First-principles data

Q: What does SevenNet-l3i5 (machine-learned potential) give for body-centered cubic gold?
A: The elastic constant C11 is 113.7 GPa, the elastic constant C12 is 128.0 GPa and the elastic constant C44 is 33.59 GPa.

Task: estimate the PBEsol result for La2LuScO6 in P3m1, #156 (remark: doubtful: the cell is unstable against strain in DFT).
Answer: elastic constant C11 208.6 GPa, elastic constant C12 156.8 GPa, elastic constant C13 86.22 GPa, elastic constant C33 148.7 GPa and elastic constant C44 66.84 GPa

Task: estimate the MACE-MPA-0+D3(BJ) (machine-learned potential) result for HfTiSi2C4 in P3m1 (remark: doubtful: the cell is unstable against strain in DFT).
Answer: elastic constant C11 250.3 GPa, elastic constant C12 162.6 GPa, elastic constant C13 111.5 GPa, elastic constant C33 249.8 GPa and elastic constant C44 -90.33 GPa

Q: What does PBEsol give for VNiSi in F-43m, #216?
A: The elastic constant C11 is 268.9 GPa, the elastic constant C12 is 141.3 GPa and the elastic constant C44 is 92.66 GPa.